Simulation summary

r2SCAN+rVV10 gives SnGeTeSe in Pmn21 a net magnetic moment of 0.00 μB per atom. r2SCAN gives tetragonal Mn₃KN in #123 a net magnetic moment of 0.83 μB per atom.